Calculated properties

Task: estimate the HSE06 result for Sc2InAlN4 in P4mm.
Answer: lattice parameter along the a axis 3.158 Å, lattice parameter c 8.804 Å, density ρ 5.443 g/cm^3 and mean nearest-neighbour (NN) spacing 2.123 Å

Q: What does r2SCAN give for Cs<sub>6</sub>OTe<sub>2</sub> in P-3m1?
A: The lattice parameter along the a axis is 8.226 Å, the lattice parameter c is 6.608 Å, the density ρ is 4.583 g/cm^3, the mean nearest-neighbour (NN) spacing is 3.100 Å and the mean interatomic distance between tellurium and its 12 nearest neighbouring atoms is 4.076 Å.

Q: What does r2SCAN give for BaCaNi2Si2 in P4mm?
A: The lattice parameter along the a axis is 4.016 Å, the lattice parameter c is 8.675 Å, the density ρ is 4.165 g/cm^3, the mean nearest-neighbour (NN) spacing is 2.585 Å and the mean interatomic distance between barium and its 8 nearest neighbouring atoms is 3.408 Å.

Task: estimate the r2SCAN result for Nb<sub>3</sub>W<sub>5</sub> in C2.
Answer: lattice parameter along the a axis 5.555 Å, lattice parameter b 9.099 Å, lattice parameter c 5.561 Å, density ρ 15.02 g/cm^3, mean nearest-neighbour (NN) spacing 2.757 Å and lattice angle β of the conventional cell 109.5 °